Computed values

## In1 Li2 Pd1 (F-43m, #216)
r2SCAN + Boltzmann transport with electron-phonon scattering results
remark: this method missed its lab check on Hall coefficients for a constant mean free path
low-field Hall coefficient R$_0$ at T = 295 K: 1.02 ×10⁻¹⁰ m³/C
phonon-limited Hall mobility μ$_H$ at 295 K: 12 cm2/V·s

## Au (Fm-3m, #225), Fe replacing Au at the coherent twin interface with (111) twin plane
r2SCAN results
remark: this method missed its lab check; an electronic state is unsure
change in fault energy per 1% of sites, estimated for a dilute random solid solution: 0.8 mJ/m²

## cubic CdS (F-43m, #216), boron in an interstitial position
HSE06 results
remark: a lower state may be missing; this method missed its lab check
highest thermodynamically stable charge state: 3 e
minimum stable charge q$_{min}$: 0.00 e

## AlMe3 adsorbed on bare α-Al2O3(1-102), undissociated, 0.82 molecules/nm²
r2SCAN+rVV10 results
remark: not checked against measurements; counts from the monomer, though the vapour can be largely dimers
E$_{ad}$ (negative values indicate attraction to the surface): -2.65 eV

## hydrogenated a-SiC containing 42 atom % H (Si$_{40}$C$_{44}$H$_{60}$ supercell), reaction Si-Si + HCl → Si-Cl + H-Si of one molecule with one Si-Si bond, one representative reaction site, Si(a)–Si(b) = 2.4 Å, attacked Si(a) bonded to 1 H, 1 C, 2 Si, leaving Si(b) bonded to 3 C, 1 Si, ∠Si(a)–Si(b)–X = 89°, 111°, 119°
r2SCAN+rVV10 results
remark: the glass is a bond-switching model
calculated gamma-point energy gap of the simulation cell before exposure to the molecule: 3.16 eV
calculated supercell band gap at Γ with the unreacted molecule nearby: 3.17 eV
calculated Γ-point band gap of the product supercell: 3.17 eV

## thermal ALD of Mo on Mo(321) from Mo(CH2CHCH2)Cp(CO)2, then H2, doses: 10 Pa for 2 s then 100 Pa for 10 s, with 5 s purges
a mean-field microkinetic model on RPBE//rev-vdW-DF2 (worse than guessing on published processes) results
remark: this model missed its lab check; every site acts as a step edge in the model; the precursor already loosens a ligand as it lands; the model has no sink for the precursor's carbon, so any that stays limits growth; saturation is unsure, as dense layers rebuild the surface; no growth of Mo, with solid Mo2C favoured; that may be false, as this functional puts deposition too far uphill
net Mo GPC at 100 °C: 0.00 atoms/nm²
net Mo GPC at 400 °C: 0.00 atoms/nm²

## amorphous indium-gallium oxide (2:1 In:Ga), O atom (bonded to 3 In and 1 Ga; 2.58 Å from the defect) at interstitial H (charge -1; as a hydroxyl; nearest metals In at 2.4 Å, In at 2.5 Å, In at 2.6 Å, Ga at 2.8 Å and In at 3.1 Å)
HSE06 on r2SCAN geometries results
remark: such values missed their lab check; a learned potential made the glass; the structure isn't a minimum in HSE06; it may ionize in a larger cell; metals trap two of the electrons, and in HSE06 such forms are almost never as stable as charge +1
C_Q (e²qQ/h) of ¹⁷O: -2.27 MHz

## MnP-type NiSi (110) twin boundary with Mn in place of Si, boundary loaded with 2.94 solute atoms per nm²
PBEsol + Landauer transport results
remark: the same calculation in r2SCAN missed its lab check on pure metals' clean boundaries; what a magnetic solute adds depends strongly on the functional; may not be converged
change in specific resistance relative to the clean grain boundary: 0.48 fΩ m²
AR: 1.62 fΩ m²
electron reflection coefficient R (mean): 50.0 %
specific Landauer conductance (per unit area): 0.3081 ×10¹⁵ S/m²

## gas-phase reaction HfF2Cl2 → HfF2Cl + Cl
ωB97M-V//PBE0-D3(BJ) results
remark: not checked against measurements
reaction enthalpy for bond cleavage at 298 K: 509.6 kJ/mol
reaction free energy at 298 K and 1 bar: 468 kJ/mol
reaction free energy at 500 K and 1 bar: 441 kJ/mol
reaction free energy at 700 K and 1 bar: 413 kJ/mol

## gaseous Zn(NEtMe), name: (ethylmethylamido)zinc
ωB97M-V//ωB97X-D3(BJ) results
remark: not checked against measurements; the ion is at best metastable
IE_ad: 7.18 eV

## electron-induced dipolar dissociation of gaseous TaCl$_2$(NH$_2$) into Cl⁻ and TaCl(NH$_2$)⁺
CCSD(T)//ωB97X-D3(BJ) results
remark: not checked against measurements; a ground state's spin is unsure
thermochemical reaction threshold ΔE(0 K): 8.53 eV

## scission of surface-bound Ti(NH)Cl into surface-bound TiCl and NH on the N/Ti termination of TiN(100)
rev-vdW-DF2 results
remark: the saddle has no imaginary mode on a rigid slab
r(Ti···N) of the scissile bond in the transition structure: 4.25 Å
q$_{ads}$(TS), net Bader charge: -0.56 e
ZPE correction to the forward barrier: -0.02 eV

## isolated slab with 8 metal-atom layers built from bulk ferroelectric Pca21 ZrO$_2$ in the (101) orientation, polar axis ∥ c, 1 (O → 2 Cl)/37 Å² on each face, +/− faces defined by as-cut P
r2SCAN+rVV10 results
remark: not checked against measurements; the film left that phase as it relaxed, and what it became depends on the search
mean Bader charge of the cations in cation layer 7 from the face the polarization points toward: 2.66 e
mean Bader charge of the cations in cation layer 8 from the face the polarization points toward: 2.61 e

## Si dangling bond back-bonded to three C atoms near the Al$_2$O$_3$/4H-SiC(0001) interface, 0.8 Å into the 4H-SiC from interface 1, the Si face, (0001), of 4H-SiC against Al2O3, total charge 0, reaction: Si• + H2O → Si-OH + H
HISS results
remark: one path at one site in one model; an end point may not be fully relaxed; more than one step, with one saddle converged; not checked against measurements
barrier for the forward reaction: 0.47 eV

## gaseous LaCl⁺, doublet, cation of: lanthanum monochloride
ωB97X-D3(BJ) results
Hirshfeld partial charge on lanthanum: 1.21 e
Hirshfeld partial charge on chlorine: -0.21 e
Hirshfeld spin population ρ$_{spin}$(La): 0.99
Hirshfeld spin population ρ$_{spin}$(Cl): 0.01

## Si, zinc-vacancy complex, Q = -1, S = 1/2, point group ~Cs
HSE06 results
sum of Si atomic spin populations: 1.00 electrons
sum of Zn atomic spin populations: 0.00 electrons